| compound | space group | theory | remark | logarithmic derivative of the magnetic moment with respect to volume | bulk modulus [GPa] |
|---|---|---|---|---|---|
| tetragonal Mg4MnPt5 | P4/mmm, No. 123 | r2SCAN | - | 0.31 | 144 |
| tetragonal YSc4 | I4/mmm, No. 139 | r2SCAN | - | 0.39 | 49.8 |
| monoclinic Ca2Co2Ge2C | C2/m, No. 12 | r2SCAN | - | 2.84 | 80.3 |
| tetragonal La2FeCuN | P4/mmm, No. 123 | r2SCAN | - | 0.99 | 86.8 |
| cubic MgCoRuSi | F-43m, No. 216 | r2SCAN | - | 8.77 | 170 |
| orthorhombic VCrIrPt | Pmmm, No. 47 | r2SCAN | - | 2.02 | 226 |
| cubic Mo6Co6C | Fd-3m, No. 227 | r2SCAN | - | 1.44 | 261 |
| orthorhombic VFe2Ir5 | Fmm2, No. 42 | r2SCAN | - | 1.07 | 286 |
| L1₂-ordered Pd3Ag | - | r2SCAN | - | 7.73 | 158 |
| orthorhombic Nd2Co2SiC | Immm, No. 71 | r2SCAN | 4f moments left out | 5.50 | 104 |
| orthorhombic Ce3Cu4Sn4 | Immm, No. 71 | r2SCAN | - | 0.53 | 75.8 |
| monoclinic SrMn3(BO3)4 | C2, No. 5 | r2SCAN+U | - | 0.46 | 145 |
| Y3Ga3Al | C2/m | r2SCAN | - | 0.05 | 76.2 |
| rhombohedral Ti3Nb3Ge2 | R32, No. 155 | r2SCAN | - | 2.89 | 155 |
| tetragonal SrY2Ag | P4mm, No. 99 | r2SCAN | - | 0.00 | 35.0 |
| orthorhombic FeRhPd2Pt2 | Pmc2_1, No. 26 | r2SCAN | - | 0.90 | 220 |